Simulation summary

formula & space group & theory & formation energy [eV/atom] \\
\hline
Zr3Se5Te & P3m1 & PBE+D3(BJ) & -1.27 \\